DFT results

r2SCAN+D3(BJ) predicts that calcium incorporated on the antimony sublattice (3-fold site) in stibnite antimony trisulfide (1-in-16 replacement) has an energy of substitution of -3.30 eV.
optB88-vdW predicts that the (110) surface plane of Ti4CN3 [P2/c, no. 13] (film thickness 7.6 Å) has a computed energy band gap of 0.00 eV.